First-principles data

[Al(C3H7NO2)(OH)(H2O)4]2+ cation in aqueous media, octahedral, singlet, ligand bound by 1 carboxyl O, protonated at amine N; ligand, in any protonation state: β-alaninate | ωB97M-V/SMD//B3LYP-D4 with no outer waters | Wiberg bond order from Al to the ligand's carboxyl O 0.43 | Wiberg bond order from Al to hydroxide 0.54 | lowest Wiberg bond order from Al to water 0.33 | highest Wiberg bond order from Al to water 0.35
[Al(C5H9NO2)(OH)(H2O)4]2+ cation in aqueous media, octahedral, singlet, ligand bound by 1 carboxyl O, protonated at amine N; ligand, in any protonation state: L-prolinate | ωB97M-V/SMD//B3LYP-D4 with no outer waters | Wiberg bond order from Al to the ligand's carboxyl O 0.40 | Wiberg bond order from Al to hydroxide 0.59 | lowest Wiberg bond order from Al to water 0.33 | highest Wiberg bond order from Al to water 0.35